Calculated properties

clean RuAl(110) surface, surface Ru atom (bonded to 6 Al and 4 Ru, and to Cl of the adsorbate; 0.1 Å above the adsorbate-free surface's top heavy atom; one of 2 alike) beside intact adsorbed BCl3, adsorbed at an areal density of 1.00/nm² by RPBE ΔSCF on r2SCAN+rVV10 geometries (remark: its lab check passed, but had no case like this; at best metastable, as a reacted form is lower) → Ru 3d5/2 binding energy shift relative to the substrate peak 0.00 eV